[DFT (r2SCAN)] amorphous Ru70Ta30, without spin, neighbours within 0.45 Å of the summed covalent radii (remark: a learned potential made the glass): mean Ru-Ru distance = 2.78 Å, mean Ru-Ta distance = 2.84 Å, mean Ta-Ta distance = 3.23 Å